| formula | space group | theory | Debye characteristic temperature from elastic data [K] |
|---|---|---|---|
| AuNiTi$_{2}$ | P4mm | LDA | 368.8 |
| AlZnRh$_{2}$ | P4/mmm | HSE06 | 472.5 |
| Zr3TiAu4Al4 | C2/m | PET-OMat-S (machine-learned potential) | 296.8 |
| Pb$_{2}$Ru | I4/mcm | HSE06 | 221.9 |
| Ni$_{2}$HfCa | P4/mmm | PBEsol | 292.4 |
| AlCdSbSe | R3m | PBEsol | 231.4 |
| Cs$_{5}$H$_{4}$F | R$\bar{3}$m | PBEsol | 154.0 |
| Ti$_{2}$Si$_{3}$C$_{5}$ | Imm2 | r2SCAN | 804.1 |
| CdSr$_{2}$B$_{2}$O$_{6}$ | C2/m | PBEsol | 411.1 |
| CuRh$_{2}$Nb | P4/mmm | PBEsol | 439.5 |
| LuCaS$_{2}$ | P4/mmm | PBEsol | 380.5 |
| Sr2Au2AsPO8 | Amm2 | MACE-MPA-0 (machine-learned potential) | 297.8 |
| Ba4Zn3CdSn4 | Imm2 | MACE-MPA-0 (machine-learned potential) | 195.0 |
| Mo$_{3}$Nb$_{2}$Ti | Cmmm | PBEsol | 326.5 |
| VZr$_{3}$CN | Imm2 | PBEsol | 514.8 |
| InZnAgS$_{3}$ | Cm | PBEsol | 249.3 |